Simulation summary

| crystal | symmetry | system | method | result |
|---|---|---|---|---|
| (2 1 1) CoPaZr surface | P4/mbm, #127 | treated as non-magnetic | DFT-r2SCAN | E_vac − EF 3.69 eV |
| BaCa2Pt | Cmcm, #63 | - | r²SCAN+rVV10 | mass density 4.96 g/cm³; energy relative to competing phases 45 meV atom⁻¹; cohesive energy of the solid 3.75 eV atom⁻¹; density of states at the Fermi level 0.51 per eV per atom |